Computed values

With PBEsol, we obtain for AgTeF₆ (Fm3̄m, cubic) a density of electronic states g(E) within roughly 0.2 eV on either side of the Fermi level of 0.161 states/eV per atom.